- monoclinic Cu2SbPS6 (Cm): LDA (remark: doubtful: it includes the strain energy of another functional's geometry) mixing energy relative to CuPS3 and CuSbS3 in the C2/m structure 0.853 meV/atom